First-principles data

Rb2TeAt6 (space group I4/m), (101) surface, 6.7 Å film / r²SCAN / surface energy per unit area 0.07 J/m²
Mg₅Rh₆Sn (space group Cmmm, #65), (010) facet, 6.6-Å-thick slab / r²SCAN+D3(BJ) / surface energy per unit area 2.17 J/m²
BaIr₂Sn₂ (space group P4/nmm, #129), (100) facet, 6.8-Å-thick slab / r²SCAN+D3(BJ)-ATM / surface energy per unit area 1.06 J/m²
InGa₂N₂As (space group Imm2, #44), (010) facet, 5.4-Å-thick slab / HSE / surface energy per unit area 0.96 J/m²
SnAs (space group P6₃/mmc, #194), (10-10) facet, 13.7-Å-thick slab / PET-OMAD-S (machine-learned potential) / surface energy per unit area 0.48 J/m²
Sc₄IrCu₂Al (space group R-3m, #166), (10-10) facet, 6.6-Å-thick slab / r²SCAN / surface energy per unit area 1.65 J/m²
Pt₃Pd (space group P6₃/mmc, #194), (0001) facet, 7.0-Å-thick slab / r²SCAN / surface energy per unit area 1.46 J/m²
In₃BAs₂Sb₂ (space group Cm, #8), (010) facet, 6.3-Å-thick slab / GGA-PBEsol / surface energy per unit area 0.52 J/m²
K₂OsO₂Cl₄ (space group I4/mmm, #139), (101) facet, 10.8-Å-thick slab / SevenNet-l3i5 (machine-learned potential) / surface energy per unit area 0.03 J/m²
NbInS2 (space group P-6m2), (11-20) surface, 9.8 Å film / optB86b-vdW (remark: doubtful: it includes the strain energy of another functional's geometry) / surface energy per unit area 1.26 J/m²
VZrCN (space group R-3m, #166), (11-20) facet, 4.6-Å-thick slab / GGA-PBEsol / surface energy per unit area 2.85 J/m²
BaCaAu₂As₂ (space group P-3m1, #164), (11-20) facet, 8.9-Å-thick slab / MACE-MPA-0 (machine-learned potential) / surface energy per unit area 0.68 J/m²
MgSiPAs (space group Cc, #9), (010) facet, 8.3-Å-thick slab / HISS (remark: doubtful: it includes the strain energy of another functional's geometry) / surface energy per unit area 0.87 J/m²
IrNi3CuAl5 (space group P4mm), (110) surface, 6.2 Å film / GGA-PBEsol / surface energy per unit area 1.76 J/m²
WTaAs3 (space group C2/m), (100) surface, 11.0 Å film / r²SCAN+SOC (remark: doubtful: it includes the strain energy of another functional's geometry) / surface energy per unit area 0.66 J/m²
Na₂HgSnSe₄ (space group I-4, #82), (100) facet, 16.8-Å-thick slab / AM05 (remark: doubtful: it includes the strain energy of another functional's geometry) / surface energy per unit area 0.21 J/m²
SrLaCoH6 (space group F-43m), (110) surface, 7.7 Å film / GGA-PBEsol / surface energy per unit area 0.86 J/m²
Ta₂Pd₃ (space group I4/mmm, #139), (110) facet, 4.0-Å-thick slab / SevenNet-l3i5 (machine-learned potential) / surface energy per unit area 1.44 J/m²
Nb₃Ru₄Cu (space group I4/mmm, #139), (100) facet, 4.4-Å-thick slab / HISS (remark: doubtful: it includes the strain energy of another functional's geometry) / surface energy per unit area 2.73 J/m²
Cd₄ZnS₃Se₂ (space group Cm, #8), (010) facet, 8.2-Å-thick slab / r²SCAN / surface energy per unit area 0.39 J/m²
PtAu2 (space group P-3m1), (10-11) surface, 11.6 Å film / r²SCAN / surface energy per unit area 1.39 J/m²
LaScIn (space group P4/nmm, #129), (001) facet, 7.8-Å-thick slab / GGA-PBEsol / surface energy per unit area 0.60 J/m²
Ru₅Ir (space group P-62m, #189), (10-10) facet, 4.0-Å-thick slab / SCAN+rVV10 (remark: doubtful: it includes the strain energy of another functional's geometry) / surface energy per unit area 3.67 J/m²
PdNi₂P (space group Cmcm, #63), (010) facet, 8.3-Å-thick slab / HSE (remark: doubtful: it includes the strain energy of another functional's geometry) / surface energy per unit area 1.54 J/m²